DFT results

α-gallium nitride, nitrogen monovacancy paired with a manganese dopant on a gallium site, charge -1, spin 2, about C1 symmetry, nucleus: Ga with 3 N at 1.96 to 2.00 Å, 2.82 Å from the atom with the most spin by r²SCAN on HSE06 geometries (remark: may be spin-contaminated; the sign means little, as η is near 1) => e²qQ/h for ⁶⁹Ga -12.6 MHz
monoclinic gallium(III) oxide, rhodium dopant on a gallium site, charge +2, spin 1, on the Ga site with 6 O at a mean 2.00 Å, about Cs symmetry, nucleus: Ga with 6 O at 1.91 to 2.10 Å, 3.12 Å from the atom with the most spin, mean of 2 alike by PBEsol on HSE06 geometries => e²qQ/h for ⁶⁹Ga 15.1 MHz, Voronoi atomic spin population ρ -0.002 electrons
InGaZnO4 (P2/m), Mg on Zn's site next to W on In's site, Ga and Zn ordered in rows, charge +1, spin 1, on the In site with 6 O at a mean 2.19 Å, about C1 symmetry, nucleus: Ga with 5 O at 1.86 to 2.16 Å, 3.6 Å from the atom with the most spin by r²SCAN on HSE06 geometries (remark: sensitive to the k-mesh) => e²qQ/h for ⁶⁹Ga 16.0 MHz, Voronoi atomic spin population ρ 0.002 electrons
sapphire (aluminum oxide), nitrogen dopant on an oxygen site paired with a gallium dopant on an aluminum site, charge 0, spin 1/2, about C1 symmetry, nucleus: Ga with 1 N at 1.89 Å and 5 O at 1.90 to 2.09 Å, part of the defect, 1.89 Å from the atom with the most spin by r²SCAN on HSE06 geometries => e²qQ/h for ⁶⁹Ga -24.2 MHz, Voronoi atomic spin population ρ 0.001 electrons